Calculated properties

Within r²SCAN with HSE06's shift, Si$_{38.9}$O$_{27.5}$N$_{33.6}$ glass (remark: a learned potential made the glass) is found to have a computed band gap energy by the Tauc method of 4.80 eV and a refractive index at 633 nm of 1.821.